Relaxed structures from a DFT study of As on Ga's site near the interface of Al2O3 on As-terminated GaAs(001)

They can include metastable forms and reference structures, such as a clean host or a free molecule. Learned potentials proposed many of the starting structures, and made any amorphous part.

A periodic cell (Al112As113Ga95H8O156, charge +2), relaxed in HSE06:
484
Lattice="11.3358 11.3358 0 -11.3358 11.3358 0 -0.0883 -0.3394 31.3893" pbc="T T T"
As -1.701 3.491 0.039
As -1.716 14.812 0.052
As 1.097 6.553 0.242
As -3.797 7.341 0.307
As -7.701 14.874 0.255
As 3.603 14.877 0.257
As 1.122 17.859 0.26
As 0.865 11.749 0.371
As -10.467 11.753 0.376
As -3.863 18.645 0.405
H 0.034 5.486 0.479
H 0.049 16.809 0.508
As -1.004 21.368 0.541
As -1.02 10.036 0.553
As -6.48 10.159 0.732
As 4.86 10.181 0.754
As -4.778 11.931 0.911
As 6.582 11.947 0.945
Ga -2.767 5.305 1.385
Ga -2.746 16.558 1.503
Ga -0.172 2.545 1.622
Ga 2.663 5.27 1.626
Ga -0.175 13.89 1.658
Ga 5.353 14.081 1.746
Ga 2.712 16.636 1.702
Ga 0.004 8.074 1.8
Ga -5.973 14.002 1.752
Ga 0.065 19.406 1.806
Ga -5.441 8.187 1.876
As 5.864 8.25 1.928
Ga -8.58 11.023 1.875
Ga 2.662 11.057 1.959
Ga -2.769 10.951 2.077
Ga 8.615 10.97 2.053
As -4.284 15.282 3.031
As 7.067 15.331 2.999
As -1.514 6.691 3.122
As 4.197 6.745 3.111
As -1.468 18.013 3.124
As 4.237 18.091 3.054
As 1.327 3.88 3.17
As 1.331 15.208 3.162
As 1.444 20.829 3.25
As 1.388 9.484 3.275
As -7.223 12.506 3.285
As -1.41 12.508 3.3
As 4.11 12.533 3.267
As 9.943 12.517 3.316
As -4.199 9.55 3.451
As 7.17 9.57 3.494
Ga 5.642 16.68 4.516
Ga -0.081 5.316 4.569
Ga -2.927 13.898 4.617
Ga 8.394 13.931 4.584
Ga -0.051 16.627 4.598
Ga -5.642 16.651 4.557
Ga 2.871 19.416 4.633
Ga 0.012 22.31 4.641
Ga -2.799 8.058 4.729
Ga 2.825 8.145 4.691
Ga -5.737 11.044 4.668
Ga -0.033 10.992 4.67
Ga 5.535 11.084 4.691
Ga -8.626 13.881 4.695
Ga 2.699 13.897 4.714
Ga -2.76 19.316 4.746
As -1.49 3.937 6.037
As 1.384 6.685 6.02
As -7.126 9.572 6.048
As -4.299 12.455 6.048
As 7.047 12.458 6.027
As -7.127 15.302 6.01
As 4.221 15.299 6.01
As 1.395 18.032 6.015
As -1.42 20.897 6.048
As -4.313 6.694 6.056
As -1.418 9.555 6.079
As 4.208 9.586 6.083
As -9.97 12.402 6.092
As 1.362 12.402 6.098
As -1.486 15.267 6.05
As -4.306 18.025 6.089
Ga -0.08 2.491 7.466
Ga -2.89 5.317 7.498
Ga 2.801 5.33 7.493
Ga 0.005 8.142 7.471
Ga -5.7 8.164 7.467
Ga 5.639 8.168 7.495
Ga -8.533 10.983 7.496
Ga -2.872 10.998 7.463
Ga 2.785 11.004 7.526
Ga 8.467 10.997 7.452
Ga -0.076 13.826 7.485
Ga -5.716 13.87 7.458
Ga 5.609 13.869 7.453
Ga -2.873 16.635 7.525
Ga 2.804 16.663 7.487
Ga 0.004 19.465 7.457
As 1.367 3.894 8.876
As -1.445 6.745 8.869
As 4.21 6.762 8.899
As 1.385 9.549 8.905
As -4.283 9.579 8.879
As 7.061 9.586 8.884
As -7.111 12.433 8.872
As -1.471 12.406 8.903
As 4.23 12.436 8.884
As 9.864 12.407 8.892
As -4.306 15.237 8.914
As 1.372 15.233 8.881
As 7.033 15.236 8.898
As -1.441 18.086 8.876
As 4.213 18.099 8.89
As 1.381 20.887 8.886
Ga -0.053 5.316 10.301
Ga -2.861 8.156 10.303
Ga 2.797 8.161 10.349
Ga -5.68 11.027 10.302
Ga -0.053 10.958 10.31
Ga 5.656 11.03 10.312
Ga -8.539 13.825 10.31
Ga -2.888 13.819 10.335
Ga 2.797 13.831 10.319
Ga 8.445 13.822 10.326
Ga -5.699 16.688 10.32
Ga -0.048 16.652 10.306
Ga 5.635 16.687 10.308
Ga -2.857 19.491 10.31
Ga 2.795 19.494 10.334
Ga -0.05 22.292 10.299
As -1.509 3.947 11.721
As -4.258 6.736 11.734
As 1.373 6.706 11.726
As -7.114 9.616 11.695
As -1.482 9.562 11.744
As 4.228 9.616 11.705
As -9.958 12.372 11.683
As 1.381 12.373 11.689
As -7.119 15.276 11.709
As -1.508 15.286 11.725
As 4.222 15.279 11.711
As 1.376 18.046 11.726
As -4.258 18.075 11.741
As -1.478 20.902 11.743
As -4.265 12.401 11.768
As 7.076 12.404 11.768
Ga -0.097 2.45 13.026
Ga -0.097 13.788 13.029
Ga -0.089 8.085 13.125
Ga -5.661 8.223 13.081
Ga 5.677 8.223 13.091
Ga -5.661 13.904 13.123
Ga 5.676 13.905 13.123
Ga -0.088 19.422 13.125
Ga 2.794 5.311 13.176
Ga -8.515 11.012 13.154
Ga -2.856 10.978 13.235
Ga 2.822 11.014 13.159
Ga 8.482 10.979 13.236
Ga 2.796 16.65 13.175
Ga -2.902 5.328 13.26
Ga -2.9 16.664 13.265
As 1.352 3.768 14.443
As 1.354 15.107 14.443
As 4.285 6.81 14.499
As 1.367 9.499 14.465
As -7.095 12.528 14.5
As 4.243 12.53 14.502
As 4.287 18.149 14.498
As 1.367 20.836 14.465
As -4.313 9.542 14.629
As 7.026 9.544 14.632
As -1.394 12.425 14.558
As 9.943 12.426 14.559
As -1.443 6.729 14.676
As -4.308 15.221 14.7
As 7.029 15.222 14.701
As -1.441 18.067 14.678
Ga -0.121 5.034 15.912
Ga 2.819 8.174 15.909
Ga 0.097 10.967 15.924
Ga -5.689 11.134 15.919
Ga 5.648 11.136 15.922
Ga -0.119 16.371 15.913
Ga 2.82 19.512 15.908
Ga 0.098 22.303 15.925
Ga -8.553 13.834 16.009
Ga 2.783 13.836 16.01
Ga -5.855 16.652 16.033
Ga 5.482 16.654 16.031
Ga -2.807 8.226 16.138
Ga -2.808 13.762 16.109
Ga 8.529 13.763 16.11
Ga -2.806 19.562 16.14
As 1.919 6.067 16.996
As 1.921 17.404 16.996
As -1.804 10.18 17.15
As -7.661 10.202 17.151
As 3.675 10.203 17.15
As 9.531 10.182 17.15
As 3.674 4.367 17.44
As -9.478 11.929 17.409
As 1.858 11.93 17.408
As 3.676 15.705 17.439
As -1.203 3.583 17.517
As -4.282 6.676 17.51
As -1.204 14.919 17.516
As -4.282 18.011 17.51
As -4.309 12.353 17.565
As 7.028 12.354 17.568
H -5.403 13.435 17.757
H 5.934 13.436 17.759
H 1.453 6.339 18.408
H 1.458 17.675 18.409
Al -2.632 5.203 18.587
Al -2.632 16.539 18.586
Al -1.302 9.839 19.41
Al -1.305 21.177 19.41
Al -7.103 10.25 19.494
Al 4.233 10.251 19.494
O -1.596 6.11 19.688
Al -4.943 7.384 19.725
Al 6.393 7.384 19.724
O -1.597 17.446 19.688
O -0.438 8.331 19.948
O -0.441 19.668 19.948
O -6.278 8.717 20.002
O 5.059 8.718 20.003
O -3.146 4.333 20.149
O -2.929 10.127 20.122
O 8.405 10.127 20.124
O -6.036 11.61 20.09
O 5.3 11.61 20.093
O -3.146 15.67 20.149
O 2.233 7.481 20.239
O -8.768 10.295 20.175
O 2.57 10.297 20.179
O 2.23 18.816 20.239
Al -4.066 11.46 20.268
Al 7.268 11.46 20.271
O -8.608 13.316 20.261
O 2.729 13.317 20.265
Al 1.187 9.066 20.394
O 0.06 10.647 20.419
Al -9.855 11.897 20.401
Al 1.483 11.897 20.405
O -5.856 14.572 20.419
O 5.479 14.572 20.424
Al 1.184 20.402 20.392
O 0.058 21.983 20.417
O -6.209 6.248 20.457
O 5.127 6.248 20.455
O 0.261 1.953 20.605
O 0.361 4.626 20.619
O -3.075 12.932 20.558
O 8.258 12.931 20.562
Al -6.894 13.118 20.57
Al 4.443 13.118 20.574
O 0.264 13.289 20.605
O 0.361 15.961 20.622
Al -7.397 7.542 20.7
Al 3.941 7.543 20.701
O 2.845 4.673 20.808
Al 1.554 5.9 20.788
O -3.592 7.743 20.789
O 7.742 7.742 20.791
Al -4.086 14.398 20.803
Al 7.25 14.399 20.807
O 2.844 16.009 20.813
Al 1.553 17.236 20.793
Al 1.535 3.258 20.931
Al -1.445 4.755 20.913
Al -1.744 7.418 20.91
Al 1.535 14.594 20.935
Al -1.446 16.091 20.913
Al -1.746 18.755 20.909
Al 4.594 4.685 21.127
Al 4.594 16.022 21.132
Al -1.35 1.657 21.28
Al -1.348 12.993 21.278
Al -3.458 9.241 21.845
Al 7.876 9.239 21.847
O -1.639 3.265 22.058
O -1.728 8.899 22.141
O -4.13 10.918 22.107
O 7.202 10.914 22.111
O -1.638 14.601 22.057
O -1.73 20.233 22.144
O -1.589 6.053 22.164
O 1.063 9.045 22.168
O -1.594 17.39 22.164
O 1.059 20.381 22.166
O -9.556 11.945 22.274
O 1.782 11.947 22.28
O -6.934 13.025 22.341
O 4.404 13.024 22.346
O -7.563 7.715 22.435
O 3.776 7.718 22.436
Al -0.4 10.12 22.369
Al -0.403 21.454 22.369
O 1.338 6.364 22.506
O -1.186 11.739 22.496
O 10.144 11.735 22.495
O 1.335 17.7 22.51
O -4.323 14.241 22.581
O 7.012 14.243 22.585
O -6.485 15.847 22.846
O 1.485 3.436 22.878
O 1.482 14.77 22.883
O 4.849 15.846 22.851
Al 2.082 7.911 23.006
O -7.202 10.232 22.976
O 4.13 10.231 22.999
Al -7.929 11.719 23.014
Al 3.408 11.721 23.021
Al 2.08 19.248 23.006
O -4.646 8.524 23.163
O 6.691 8.522 23.17
Al -6.387 8.804 23.261
Al 4.95 8.803 23.268
Al -2.765 3.059 23.404
Al -5.885 13.944 23.427
Al 5.448 13.954 23.429
Al -2.764 14.393 23.4
Al 1.349 1.791 23.546
Al 1.349 13.126 23.555
Al 1.32 5.049 23.683
Al -3.818 11.561 23.733
Al 7.515 11.559 23.735
Al 1.319 16.384 23.687
Al -1.791 5.929 23.883
Al -1.796 17.268 23.882
O -0.129 10.325 24.179
O -2.694 12.884 24.221
O 8.64 12.882 24.22
O -0.136 21.66 24.179
O -2.833 4.505 24.361
O -5.316 12.267 24.354
O 6.02 12.268 24.36
O -2.835 15.84 24.357
O -2.571 7.383 24.453
Al -1.285 11.741 24.503
Al 10.048 11.742 24.502
O -8.598 12.467 24.487
O 2.74 12.466 24.496
O -2.577 18.718 24.464
O -0.03 1.798 24.586
Al 4.61 5.047 24.574
O -0.226 5.355 24.634
O 2.769 5.59 24.576
O -2.673 10.419 24.551
O 8.654 10.415 24.564
O -0.028 13.13 24.597
Al 4.61 16.385 24.582
O -0.234 16.689 24.634
O 2.764 16.924 24.581
O 2.067 8.468 24.668
O 2.065 19.814 24.665
Al -4.583 7.663 24.805
Al 6.75 7.661 24.814
O -6.397 8.234 24.933
O 4.942 8.237 24.941
O -6.351 14.656 24.943
O 4.976 14.655 24.947
O -5.042 5.932 25.012
O -5.044 17.265 25.015
Al -2.207 8.89 25.315
Al -2.213 20.224 25.331
Al 0.787 9.513 25.38
Al 0.785 20.854 25.381
Al -3.826 4.895 25.821
Al -7.84 8.994 25.785
Al 3.494 9.001 25.789
Al -3.833 16.217 25.813
O -7.092 10.591 25.948
O 4.251 10.593 25.969
Al -5.726 11.693 25.978
Al 5.611 11.7 25.983
Al -8.482 11.871 26.166
Al 2.857 11.871 26.175
O -3.745 8.516 26.25
O 7.591 8.491 26.283
O -0.597 8.75 26.279
O -0.601 20.09 26.284
Al -0.006 1.99 26.351
Al 2.742 6.035 26.351
O -9.432 10.346 26.389
O 1.917 10.334 26.386
Al -0.009 13.313 26.364
Al -0.503 16.434 26.448
Al 2.735 17.364 26.359
O 4.151 5.033 26.473
Al -0.5 5.112 26.454
O -1.02 11.858 26.51
O 10.313 11.871 26.499
O 4.151 16.37 26.476
O -2.325 5.606 26.6
O -2.34 16.931 26.606
Al -6.592 14.719 26.71
Al 4.748 14.724 26.716
O 1.706 1.858 26.817
O -6.875 12.848 26.819
O 4.467 12.85 26.834
O 1.705 13.184 26.829
O 1.144 5.624 26.948
O -4.356 11.383 26.917
O 6.972 11.378 26.931
O 1.134 16.948 26.949
O -0.685 3.465 26.969
O 3.185 7.68 26.959
O -0.691 14.792 26.973
O -4.77 15.178 26.96
O 6.568 15.182 26.958
O 3.168 19.013 26.952
Al -3.602 8.402 27.972
Al 7.743 8.397 28.006
Al -0.205 8.694 28.087
Al -0.203 20.038 28.089
Al -0.993 11.656 28.273
Al 10.344 11.677 28.258
Al -2.486 5.65 28.374
O -7.531 14.489 28.407
O 3.798 14.492 28.416
Al -2.482 16.948 28.373
O -3.891 6.74 28.489
Al 1.708 2.347 28.557
O -1.909 8.606 28.61
Al -4.389 11.455 28.627
Al 6.95 11.514 28.633
Al 1.71 13.675 28.567
O -3.838 18.079 28.598
O -1.909 19.977 28.622
O -0.772 5.509 28.673
O 1.058 7.631 28.67
Al 2.963 7.713 28.743
O 0.214 10.344 28.666
Al -6.878 12.727 28.713
Al 4.457 12.746 28.73
Al -4.516 14.889 28.72
Al 6.821 14.924 28.724
O -0.778 16.828 28.688
O 1.04 18.957 28.67
Al 2.961 19.047 28.741
O 0.195 21.692 28.666
O -0.122 1.779 28.758
O -0.125 13.104 28.769
O -2.844 4.026 28.88
Al 1.061 5.742 28.865
O -2.848 15.332 28.886
Al 1.055 17.072 28.869
O -6.19 11.092 28.99
O -5.089 13.252 28.978
O 6.256 13.277 28.983
Al -0.769 3.551 29.051
O 1.093 3.902 29.131
O 2.924 5.909 29.075
O 5.166 11.118 29.05
O -2.523 11.35 29.106
O 8.804 11.387 29.09
O -8.664 12.238 29.069
O 2.679 12.228 29.073
Al -0.763 14.873 29.058
O 1.088 15.228 29.138
O 2.912 17.24 29.062
O -4.209 9.533 29.205
O 7.12 9.529 29.242
O -6.493 7.796 29.283
O 4.873 7.781 29.286
O -8.398 9.43 29.369
O 2.989 9.428 29.391
O -5.652 16.194 29.407
O 5.674 16.209 29.401
Al 1.777 10.739 29.54
Al -9.577 10.756 29.54
Al 3.913 4.488 29.602
Al 3.914 15.837 29.608
Al -5.219 6.586 29.726
Al 6.104 6.559 29.74
Al -6.588 9.548 29.727
Al 4.823 9.529 29.705
Al -2.527 9.728 29.937
Al 8.826 9.788 29.923
H -4.502 11.785 30.846
H 6.896 11.662 30.878

A periodic cell (Al112As113Ga95H8O156, charge +1, net moment 1 μB), relaxed in HSE06:
484
Lattice="11.3358 11.3358 0 -11.3358 11.3358 0 -0.0883 -0.3394 31.3893" pbc="T T T"
As -1.72 3.477 0.039
As -1.708 14.821 0.043
As 1.099 6.511 0.258
As -3.796 7.337 0.311
As -7.711 14.866 0.261
As 3.616 14.885 0.258
As 1.123 17.865 0.255
As -3.707 18.749 0.294
As 0.877 11.742 0.378
As -10.455 11.759 0.376
H 0.004 5.476 0.481
H 0.051 16.814 0.5
As -0.989 21.373 0.527
As -1.01 10.028 0.553
As -6.476 10.16 0.735
As 4.941 10.275 0.706
As -4.774 11.932 0.916
As 6.64 12.045 0.894
Ga -2.761 5.302 1.394
Ga -2.733 16.618 1.446
Ga -0.193 2.521 1.624
Ga -0.175 13.881 1.646
Ga 2.637 5.225 1.695
Ga 5.373 14.09 1.748
Ga 2.708 16.634 1.698
Ga 0.031 8.065 1.798
As 5.873 8.249 1.792
Ga -5.967 14.018 1.75
Ga 0.058 19.415 1.799
Ga -5.441 8.186 1.878
Ga -8.574 11.031 1.878
Ga 2.724 11.04 1.922
Ga 8.615 10.989 2.021
Ga -2.765 10.945 2.074
As -4.279 15.316 3.008
As 7.069 15.343 3.014
As -1.502 6.688 3.122
As -1.468 18.02 3.119
As 4.234 18.09 3.054
As 1.279 3.823 3.177
As 4.084 6.6 3.195
As 1.328 15.203 3.156
As 1.444 20.832 3.246
As 1.428 9.474 3.258
As -7.215 12.51 3.285
As -1.407 12.503 3.296
As 4.126 12.533 3.259
As 9.933 12.503 3.316
As 7.156 9.564 3.387
As -4.196 9.546 3.452
Ga 5.641 16.684 4.521
Ga -0.096 5.29 4.577
Ga -0.011 10.977 4.643
Ga 5.549 11.04 4.646
Ga -2.935 13.91 4.589
Ga 8.382 13.912 4.585
Ga -5.702 16.61 4.561
Ga -0.057 16.626 4.586
Ga 2.865 19.417 4.629
Ga -0.005 22.297 4.641
Ga -2.793 8.051 4.726
Ga 2.799 8.062 4.689
Ga -5.737 11.044 4.666
Ga -8.643 13.859 4.701
Ga 2.705 13.887 4.697
Ga -2.807 19.338 4.698
As -1.509 3.919 6.045
As -7.128 9.569 6.047
As 4.195 9.554 6.046
As 7.028 12.431 6.015
As -4.297 12.459 6.039
As -7.14 15.253 6.04
As -1.491 15.264 6.04
As 4.218 15.293 6.006
As 1.39 18.028 6.011
As -1.442 20.877 6.036
As -4.313 6.695 6.061
As 1.339 6.666 6.05
As -1.41 9.552 6.07
As -9.983 12.379 6.099
As 1.366 12.395 6.085
As -4.328 18.014 6.055
Ga -2.869 10.997 7.445
Ga 8.457 10.985 7.44
Ga 5.603 13.849 7.441
Ga -0.012 19.457 7.444
Ga -0.09 2.477 7.468
Ga -2.902 5.305 7.501
Ga 2.787 5.311 7.491
Ga -0.019 8.127 7.484
Ga -5.702 8.163 7.467
Ga 5.628 8.155 7.469
Ga -8.542 10.969 7.499
Ga 2.791 10.979 7.497
Ga -5.728 13.841 7.471
Ga -0.079 13.818 7.467
Ga -2.891 16.639 7.498
Ga 2.8 16.658 7.479
As 1.355 3.879 8.883
As -1.466 6.734 8.883
As 4.203 6.752 8.889
As 1.381 9.541 8.896
As -4.282 9.579 8.875
As 7.049 9.572 8.873
As -7.118 12.408 8.886
As -1.473 12.401 8.895
As 4.22 12.419 8.873
As 9.852 12.392 8.89
As -4.311 15.231 8.903
As 1.366 15.226 8.873
As 7.019 15.221 8.897
As -1.453 18.074 8.867
As 4.208 18.092 8.887
As 1.37 20.871 8.884
Ga -0.063 5.305 10.301
Ga -2.874 8.15 10.307
Ga 2.792 8.15 10.338
Ga -5.684 11.012 10.308
Ga -0.055 10.951 10.3
Ga 5.649 11.017 10.301
Ga -8.548 13.812 10.312
Ga -2.892 13.816 10.324
Ga 2.791 13.819 10.307
Ga 8.436 13.81 10.321
Ga -0.057 16.643 10.296
Ga -5.706 16.68 10.309
Ga 5.627 16.677 10.305
Ga -2.866 19.482 10.3
Ga 2.787 19.483 10.33
Ga -0.059 22.28 10.295
As -1.519 3.936 11.722
As -4.271 6.727 11.738
As 1.367 6.699 11.723
As -7.12 9.601 11.699
As -1.486 9.557 11.741
As 4.221 9.606 11.7
As -9.967 12.359 11.685
As 1.375 12.365 11.686
As -7.123 15.268 11.707
As -1.512 15.277 11.722
As 4.213 15.268 11.708
As 1.368 18.035 11.724
As -4.265 18.066 11.736
As -1.487 20.891 11.741
As -4.267 12.396 11.765
As 7.066 12.393 11.765
Ga -0.105 2.441 13.025
Ga -0.101 13.78 13.025
Ga -0.094 8.08 13.121
Ga -5.67 8.212 13.086
Ga 5.672 8.216 13.086
Ga -5.665 13.897 13.119
Ga 5.67 13.897 13.12
Ga -0.094 19.414 13.121
Ga 2.789 5.304 13.171
Ga -8.52 11.002 13.153
Ga -2.86 10.973 13.231
Ga 2.818 11.005 13.153
Ga 8.475 10.971 13.231
Ga 2.788 16.64 13.172
Ga -2.909 5.32 13.258
Ga -2.906 16.657 13.258
As 1.346 3.762 14.441
As 1.348 15.099 14.444
As 4.28 6.804 14.498
As 1.362 9.493 14.465
As -7.099 12.521 14.498
As 4.238 12.521 14.501
As 4.277 18.138 14.503
As 1.361 20.827 14.467
As -4.317 9.536 14.628
As 7.02 9.536 14.632
As -1.399 12.42 14.559
As 9.935 12.419 14.559
As -1.449 6.723 14.675
As -4.313 15.215 14.699
As 7.022 15.214 14.701
As -1.447 18.058 14.677
Ga -0.125 5.029 15.91
Ga 2.815 8.169 15.907
Ga 0.093 10.962 15.924
Ga -5.693 11.129 15.92
Ga 5.643 11.128 15.922
Ga -0.124 16.365 15.913
Ga 2.813 19.505 15.912
Ga 0.093 22.298 15.924
Ga -8.558 13.828 16.006
Ga 2.778 13.828 16.009
Ga -5.86 16.646 16.031
Ga 5.476 16.645 16.034
Ga -2.812 8.221 16.136
Ga -2.812 13.758 16.109
Ga 8.524 13.759 16.11
Ga -2.811 19.556 16.139
As 1.915 6.061 16.997
As 1.915 17.395 17.002
As -7.665 10.198 17.154
As -1.807 10.173 17.152
As 3.67 10.197 17.153
As 9.529 10.174 17.152
As 3.67 4.36 17.439
As -9.483 11.926 17.41
As 1.854 11.924 17.41
As 3.67 15.695 17.443
As -1.21 3.581 17.518
As -4.286 6.672 17.513
As -1.211 14.916 17.519
As -4.288 18.007 17.513
As -4.311 12.348 17.567
As 7.026 12.347 17.569
H -5.405 13.43 17.76
H 5.931 13.429 17.763
H 1.451 6.332 18.41
H 1.447 17.66 18.415
Al -2.632 5.205 18.591
Al -2.634 16.539 18.59
Al -1.304 9.839 19.414
Al -1.304 21.176 19.413
Al -7.104 10.253 19.497
Al 4.231 10.252 19.497
O -1.597 6.111 19.694
Al -4.942 7.386 19.727
Al 6.392 7.385 19.727
O -1.597 17.446 19.692
O -0.439 8.331 19.952
O -6.277 8.72 20.005
O 5.057 8.719 20.005
O -0.439 19.667 19.951
O -2.93 10.129 20.125
O 8.406 10.129 20.124
O -6.037 11.614 20.095
O 5.297 11.613 20.092
O -3.146 4.337 20.154
O 2.231 7.481 20.243
O -8.768 10.298 20.18
O 2.568 10.297 20.181
O -3.147 15.672 20.155
O 2.231 18.818 20.241
Al -4.067 11.463 20.272
Al 7.269 11.463 20.267
O -8.608 13.318 20.268
O 2.727 13.318 20.265
Al 1.185 9.067 20.398
O 0.059 10.648 20.42
Al -9.855 11.899 20.41
Al 1.481 11.899 20.408
O -5.857 14.575 20.425
O 5.479 14.575 20.422
Al 1.185 20.404 20.397
O 0.059 21.984 20.419
O 5.125 6.25 20.461
O -6.211 6.251 20.458
O 0.262 1.956 20.609
O 0.361 4.627 20.625
O -3.076 12.934 20.561
O 8.259 12.935 20.561
Al -6.894 13.121 20.578
Al 4.441 13.122 20.573
O 0.262 13.291 20.607
O 0.361 15.963 20.624
Al -7.396 7.546 20.704
Al 3.939 7.544 20.705
O 2.845 4.674 20.817
Al 1.554 5.901 20.798
O -3.592 7.745 20.792
O 7.743 7.744 20.791
Al -4.086 14.4 20.81
Al 7.25 14.401 20.808
O 2.845 16.01 20.814
Al 1.554 17.237 20.794
Al 1.535 3.26 20.941
Al -1.445 4.758 20.92
Al -1.744 7.42 20.916
Al 1.535 14.595 20.939
Al -1.446 16.093 20.918
Al -1.746 18.756 20.913
Al 4.595 4.688 21.136
Al 4.594 16.024 21.131
Al -1.35 1.66 21.282
Al -1.349 12.994 21.283
Al -3.459 9.244 21.849
Al 7.876 9.244 21.846
O -1.639 3.268 22.061
O -1.729 8.902 22.144
O -4.129 10.922 22.112
O 7.204 10.921 22.108
O -1.638 14.602 22.06
O -1.73 20.237 22.143
O -1.588 6.056 22.171
O 1.061 9.046 22.172
O -1.591 17.391 22.168
O 1.059 20.382 22.17
O -9.556 11.951 22.283
O 1.78 11.951 22.281
O -6.933 13.031 22.349
O 4.402 13.032 22.344
O -7.563 7.722 22.438
O 3.773 7.721 22.439
Al -0.401 10.121 22.376
Al -0.403 21.457 22.373
O 1.338 6.365 22.515
O -1.185 11.74 22.499
O 10.146 11.739 22.496
O 1.336 17.702 22.511
O -4.322 14.242 22.587
O 7.013 14.247 22.585
O 4.852 15.853 22.849
O 1.483 3.44 22.888
O 1.482 14.774 22.886
O -6.485 15.85 22.854
Al 2.081 7.913 23.014
O -7.2 10.239 22.975
O 4.135 10.238 22.979
Al -7.927 11.726 23.024
Al 3.409 11.726 23.02
Al 2.081 19.249 23.01
O -4.647 8.53 23.165
O 6.688 8.527 23.164
Al -6.388 8.811 23.266
Al 4.947 8.81 23.267
Al -2.765 3.065 23.407
Al -5.883 13.949 23.437
Al 5.451 13.954 23.43
Al -2.764 14.396 23.406
Al 1.349 1.795 23.559
Al 1.349 13.129 23.56
Al 1.32 5.053 23.699
Al -3.816 11.564 23.739
Al 7.517 11.566 23.733
Al 1.32 16.389 23.693
Al -1.788 5.934 23.894
Al -1.792 17.268 23.889
O -0.13 10.325 24.185
O -2.691 12.886 24.225
O 8.641 12.887 24.22
O -0.135 21.662 24.182
O -2.834 4.511 24.36
O -5.314 12.272 24.36
O 6.019 12.275 24.352
O -2.838 15.844 24.358
O -2.569 7.391 24.456
Al -1.284 11.744 24.516
Al 10.049 11.746 24.511
O -8.594 12.474 24.495
O 2.744 12.471 24.494
O -2.572 18.725 24.455
O -0.03 1.798 24.598
Al 4.613 5.053 24.585
O -0.225 5.363 24.648
O 2.771 5.595 24.585
O -2.672 10.421 24.556
O 8.658 10.421 24.553
O -0.026 13.131 24.604
Al 4.614 16.392 24.58
O -0.229 16.694 24.639
O 2.769 16.932 24.579
O 2.068 8.475 24.673
O 2.067 19.817 24.667
Al -4.582 7.673 24.81
Al 6.752 7.668 24.808
O -6.395 8.245 24.937
O 4.941 8.244 24.938
O 4.98 14.662 24.945
O -5.04 5.941 25.01
O -6.344 14.662 24.953
O -5.04 17.274 25.013
Al -2.203 8.894 25.325
Al -2.206 20.23 25.319
Al 0.789 9.518 25.389
Al 0.787 20.857 25.385
Al -3.826 4.902 25.822
Al -7.841 9.007 25.792
Al 3.495 9.007 25.797
Al -3.83 16.228 25.82
O -7.085 10.601 25.954
O 4.257 10.6 25.958
Al -5.722 11.705 25.99
Al 5.615 11.709 25.98
Al -8.476 11.883 26.178
Al 2.863 11.879 26.175
O -3.744 8.522 26.256
O 7.59 8.515 26.257
O -0.593 8.753 26.288
O -0.599 20.091 26.281
Al -0.012 1.988 26.368
Al 2.747 6.038 26.365
O -9.421 10.349 26.384
O 1.924 10.342 26.385
Al -0.007 13.316 26.376
Al 2.744 17.372 26.361
O 4.161 5.043 26.476
Al -0.497 5.119 26.477
O -1.018 11.856 26.51
O 10.31 11.864 26.502
Al -0.497 16.445 26.464
O 4.159 16.379 26.471
O -2.329 5.616 26.599
O -2.331 16.941 26.594
Al -6.584 14.73 26.724
Al 4.751 14.731 26.715
O 1.704 1.864 26.824
O -6.872 12.858 26.828
O 4.468 12.86 26.825
O 1.712 13.194 26.824
O -4.35 11.395 26.925
O 6.99 11.401 26.912
O 1.148 16.951 26.947
O -0.695 3.466 26.97
O 1.152 5.621 26.958
O 3.187 7.686 26.965
O -0.693 14.797 26.97
O -4.766 15.191 26.969
O 6.57 15.189 26.955
O 3.175 19.022 26.953
Al -3.602 8.41 27.979
Al 7.737 8.404 27.977
Al -0.201 8.693 28.101
Al -0.206 20.034 28.092
Al -0.988 11.655 28.276
Al 10.338 11.66 28.266
Al -2.488 5.659 28.373
O -7.511 14.505 28.418
O 3.796 14.5 28.411
Al -2.482 16.97 28.363
O -3.892 6.747 28.489
O -3.867 18.078 28.514
Al 1.696 2.344 28.568
O -1.909 8.612 28.614
Al -4.384 11.471 28.636
Al 6.955 11.502 28.618
Al 1.719 13.685 28.565
O -1.916 19.962 28.609
O -0.132 1.774 28.749
O -0.771 5.516 28.655
O 1.061 7.63 28.682
O 0.22 10.346 28.667
Al -6.874 12.743 28.728
Al 4.462 12.75 28.723
Al -4.51 14.908 28.734
Al 6.823 14.928 28.722
O -0.771 16.843 28.657
O 1.047 18.961 28.668
Al 2.968 19.053 28.743
O 0.203 21.688 28.661
Al 2.975 7.714 28.755
O -0.119 13.108 28.751
O -2.842 4.032 28.875
Al 1.066 5.741 28.885
O -2.839 15.352 28.88
Al 1.062 17.078 28.871
O -6.185 11.105 28.998
O 5.167 11.12 28.999
O -5.078 13.265 28.984
O 6.256 13.282 28.97
Al -0.782 3.549 29.055
O 1.08 3.898 29.135
O 2.929 5.907 29.078
O -2.518 11.354 29.109
O 8.802 11.357 29.096
O -8.663 12.241 29.064
O 2.683 12.235 29.068
Al -0.767 14.879 29.055
O 1.087 15.235 29.134
O 2.919 17.245 29.06
O -4.209 9.541 29.21
O 7.106 9.53 29.208
O -6.488 7.803 29.283
O 4.87 7.787 29.297
O -8.39 9.436 29.368
O 2.99 9.434 29.382
O -5.638 16.21 29.432
O 5.677 16.213 29.396
Al 1.783 10.745 29.547
Al -9.574 10.758 29.544
Al 3.928 4.499 29.627
Al 3.918 15.84 29.611
Al -5.217 6.59 29.731
Al 6.136 6.583 29.735
Al 4.824 9.546 29.698
Al -6.579 9.556 29.731
Al -2.525 9.734 29.946
Al 8.803 9.743 29.938
H 6.945 11.849 30.833
H -4.49 11.776 30.851
